{"formula": "Os2As2TeSe", "sg": "P-1", "xc": "HSE06", "calculated band gap [eV]": 1.78}
{"formula": "C6H6N4O2", "sg": "P-1", "case": "(100)-plane biaxial strain: +1%", "xc": "HSE06+D3(BJ)", "calculated band gap [eV]": 3.87}
{"formula": "SrMg3PbN4", "sg": "P1", "case": "P1 atomic arrangement with 46% mixed pairs", "xc": "r2SCAN", "remark": "doubtful: a label or description may not fit the structure that was computed", "calculated band gap [eV]": 0.63}
{"formula": "Zr3Ta3In2", "sg": "I4mm", "xc": "HSE06", "calculated band gap [eV]": 0.00}